Calculated properties

Ba2SrIn4O9 in R32; AM05 (remark: doubtful: it includes the strain energy of another functional's geometry); excess enthalpy over a mechanical mixture of R32 Ba3In4O9 and R32 Sr3In4O9 13.77 meV atom⁻¹